crystal; symmetry; case; functional; remark; result
clean Mo(110); -; Hf atom (bonded to O, H and 11 C, and to Mo of the surface) of intact adsorbed Hf(MeCp)2Me(OMe), θ = 0.65 nm⁻²; RPBE ΔSCF on r²SCAN+rVV10 geometries; "not checked against measurements; partly dissociated, with a bond stretched by over 18%; at best metastable, as a reacted form is lower; less sure for a transition metal in a compound"; core-level Hf 4f7/2 binding-energy shift (relative to Hf bonded to O and 11 C in gaseous Hf(MeCp)2Me(OMe), after adding the adsorbate-free surface's work function) 0.02 eV
galena (PbS); Fm-3m; Rh on Pb's site; r²SCAN+rVV10 with HSE06 band edges; "spin-orbit coupling matters here, and is left out; less sure for a partly filled d or f shell; a charge may not be stable; this method missed its lab check"; "(0/−2) CTL above the VBM 0.71 eV; (0/−2) CTL below the CBM 0.09 eV; (−2/−3) CTL above the VBM 0.78 eV; (−2/−3) CTL below the CBM 0.03 eV"
baddeleyite-type HfO₂; -; complex of F substituting for O and Ca substituting for Hf (FO–CaHf), charge 0, spin 1/2, on the O site with 3 Hf at a mean 2.08 Å, about C1 symmetry, nucleus: O with 2 Hf at 2.04 to 2.12 Å, 1 O at 2.13 Å and 1 Ca at 2.35 Å, with the most spin; hybrid DFT (HSE06); this charge is never the stable one; p contribution to the site's PAW-sphere spin magnetisation 0.518 electrons
C_O with added F near the a-SiO₂/a-InGaZnO₄ interface; -; z = 1.7 Å into amorphous InGaZnO₄, with z = 0 at interface 1; HISS; "one site in one model; a metastable level in HSE06; includes a wider rearrangement of the stack; the same calculation in HSE06 missed its lab check"; Et − Ev (+2/+1), a-InGaZnO₄ 2.50 eV
hexagonal Si2 Ta1; P6₂22; unsupported 2.4-nm-thick nanosheet with (0001) faces, made, 11-monolayer film, J ∥ [101̄0], 300 K; PBEsol + non-self-consistent spin-orbit coupling on rescaled r²SCAN geometries; not checked against measurements; "G_ball/W (ΔEF = -0.2 eV) 10.5 G₀/nm; G_ball/W (ΔEF = -0.1 eV) 11.3 G₀/nm; G_ball/W (ΔEF = +0.1 eV) 11.9 G₀/nm; G_ball/W (ΔEF = +0.2 eV) 10.9 G₀/nm"
gaseous RhCp(SMe2); -; name: (cyclopentadienyl)(dimethyl sulfide)rhodium; binary-encounter-Bethe (BEB) theory on G0W0 levels//ωB97X-D3(BJ); "not checked against measurements; a ground state's spin is unsure"; "σ_ion (total, electron impact, 50 eV) 31.1 Å²; σ_ion (total, electron impact, 70 eV) 32.2 Å²; σ_ion (total, electron impact, 100 eV) 30.9 Å²; σ_ion (total, electron impact, 200 eV) 24.1 Å²; σ_ion (total, electron impact, 500 eV) 14.0 Å²; σ_ion (total, electron impact, 1000 eV) 8.47 Å²"
substitutional tin on an zirconium site in a-Zr₄₁Si₁₁N₄₈; -; site average; PBEsol on r²SCAN geometries; "not checked against measurements; a learned potential made the glass"; E_f of the substitutional defect relative to bulk Sn and bulk Zr 4.28 eV
substitutionally Ge-doped InAlP₂ (P-4m2, 3.12% of P sites, 6.8×10²⁰ cm⁻³); -; non-SOC calculation, ordered alloy host at its undoped r2SCAN lattice constants, periodic neutral impurity array; DFT (r2SCAN); "not checked against measurements; one dopant per cell can't show mixed charge states"; number of free carriers per dopant atom in the host bands 0.00